First-principles data

Calculations on Fe2P-type Pt₂Ge (P6̄2m, hexagonal) (compare: structure) with PBEsol against the same structure relaxed again yield a ΔE (PBEsol) with respect to the trial's reported lower-lying structure of 27 meV atom⁻¹.